CsK2Br3 (space group Immm) was studied in PBEsol+D3(BJ) (remark: doubtful: it includes the strain energy of another functional's geometry), where its enthalpy of formation equals -1.98 eV/atom. monoclinic AgCaSr (space group C2/m) was studied in MS-PBEl (remark: doubtful: it includes the strain energy of another functional's geometry), where its enthalpy of formation equals -0.22 eV/atom. Within r2SCAN-L, Ta2MoPd (space group P4/mmm) (remark: doubtful: it includes the strain energy of another functional's geometry) is found to have an enthalpy of formation of -0.17 eV/atom. orthorhombic AuNb<sub>2</sub>Ta<sub>3</sub> (space group Cmmm) was studied in DFT-LDA (remark: doubtful: it includes the strain energy of another functional's geometry), where its enthalpy of formation equals -0.05 eV/atom. LaYAgZn (space group P4mm) was studied in WC (remark: doubtful: it includes the strain energy of another functional's geometry), where its enthalpy of formation equals -0.27 eV/atom. B-O<sub>5</sub>Ta<sub>2</sub> (space group C2/c) was studied in LAK (remark: doubtful: it includes the strain energy of another functional's geometry), where its enthalpy of formation equals -3.22 eV/atom. As measured, O5Ta2 (phase not stated) has a formation enthalpy of -2090 kJ/mol (298 K). Within vdW-DF2, orthorhombic As<sub>2</sub>W (space group Cmc2<sub>1</sub>) (remark: doubtful: it includes the strain energy of another functional's geometry) is found to have an enthalpy of formation of 0.34 eV/atom. Within DFT (PBEsol), orthorhombic C<sub>4</sub>Mo<sub>3</sub>W (space group Pmn2<sub>1</sub>) is found to have an enthalpy of formation of -0.23 eV/atom. Ti4Co (space group I4/m) was studied in BEEF-vdW (remark: doubtful: it includes the strain energy of another functional's geometry), where its enthalpy of formation equals -0.15 eV/atom. Within DFT-LDA, trigonal In<sub>2</sub>NTi<sub>6</sub> (space group P-3m1) (remark: doubtful: it includes the strain energy of another functional's geometry) is found to have an enthalpy of formation of -0.72 eV/atom. monoclinic In<sub>2</sub>N<sub>5</sub>Sc<sub>2</sub>Y (space group C2/m) was studied in DFT (r2SCAN), where its enthalpy of formation equals -1.24 eV/atom. Within DFT (PBEsol), orthorhombic CoGeZr (space group Pnma) is found to have an enthalpy of formation of -0.79 eV/atom. monoclinic Ba<sub>2</sub>Se<sub>8</sub>Ti<sub>3</sub> (space group C2/m) was studied in MACE-MPA-0 (machine-learned potential), where its enthalpy of formation equals -1.32 eV/atom. Within DFT (r2SCAN), trigonal C<sub>2</sub>N<sub>3</sub>Nb<sub>5</sub>Ta<sub>5</sub> (space group P3m1) is found to have an enthalpy of formation of -0.83 eV/atom. ScAlTe3 (space group R-3) was studied in MS2 (remark: doubtful: it includes the strain energy of another functional's geometry), where its enthalpy of formation equals -0.82 eV/atom. A sheet of HfSeTe (space group Cm) (1 layer) was studied in vdW-DF-cx (remark: doubtful: it includes the strain energy of another functional's geometry), where its enthalpy of formation equals -1.02 eV/atom. Within vdW-DF-C09, TaAs (space group Cmcm) (remark: doubtful: it includes the strain energy of another functional's geometry) is found to have an enthalpy of formation of -0.45 eV/atom. tetragonal CaMnSb<sub>2</sub> (space group P4/nmm) was studied in TM (remark: not the ground state; doubtful: it includes the strain energy of another functional's geometry), where its enthalpy of formation equals -0.46 eV/atom. monoclinic O<sub>4</sub>SiSr<sub>2</sub> was studied in DFT (r2SCAN), where its enthalpy of formation equals -3.33 eV/atom. As measured, it has a formation enthalpy of -2329 kJ/mol (monoclinic). tetragonal Se<sub>4</sub>SiZn<sub>2</sub> (space group I-42d) was studied in hybrid DFT (HSE06), where its enthalpy of formation equals -0.59 eV/atom. monoclinic Br<sub>4</sub>HgTl<sub>2</sub> (space group C2/m) was studied in DFT (PBEsol), where its enthalpy of formation equals -0.77 eV/atom. Ta2Cr2MoFe (space group C2/m) was studied in SevenNet-0 (machine-learned potential), where its enthalpy of formation equals -0.20 eV/atom. Sc4BiTe3 (space group Cmmm) was studied in DFT (r2SCAN), where its enthalpy of formation equals -1.19 eV/atom. cubic Be<sub>4</sub>Ge<sub>3</sub>Li<sub>8</sub>Sn (space group P-43m) was studied in DFT (r2SCAN), where its enthalpy of formation equals -0.24 eV/atom.